Calculated properties

[HSE06 on r2SCAN geometries] Si in Fd3̄m, Au_Si at a 60-degree perfect dislocation, Burgers vector 1/2⟨110⟩, line along ⟨110⟩, glide plane (111), core structure: glide set, with a 5/7 ring and its core atoms paired along the line, one defect per 15.4 Å of line (remark: not checked against measurements): most stable charge state (at the core, Fermi level at mid-gap) = 0.00 e, most stable charge state (in the bulk, Fermi level at mid-gap) = 0.00 e, transition level above the bulk valence band (+1/0, at the core) = 0.55 eV, transition level above the bulk valence band (+1/0, in the bulk) = 0.26 eV, transition level above the bulk valence band (0/-1, in the bulk) = 0.67 eV